| compound | space group | case | method | remark | result |
|---|---|---|---|---|---|
| zinc-blende AlAs | F-43m | C on As's site next to Si on Al's site, charge 0, atom: Al with 1 C at 2.08 Å and 3 As at 2.51 to 2.54 Å, 2.1 Å from the defect | HSE06 ΔSCF on r2SCAN geometries | such values missed their lab check, which had only other elements; one k-point can split like atoms by about 0.3 eV | Al 2p core-electron binding energy shift (ΔCEBE) relative to the pristine lattice 0.19 eV |
| monoclinic HfO2(001) sandwiched between Ti3AlC(001) electrodes | - | Al atom (bonded to 8 Ti at 2.65 to 2.81 Å and 1 Y at 3.41 Å; bonded to the added Y; 0.3 Å into the electrode from the electrode's outer plane) at Y on Hf's site (2.9 Å into the monoclinic HfO2(001) from the electrode's outer plane) in a stack | LAK ΔSCF on r2SCAN geometries | atoms' shifts narrowly missed their lab check; one small model of the interface; the stack's own moments are left out; the frozen core made Al's shifts 12% off in test molecules | Al 2p chemical shift relative to the same atom in the absence of the defect -0.08 eV |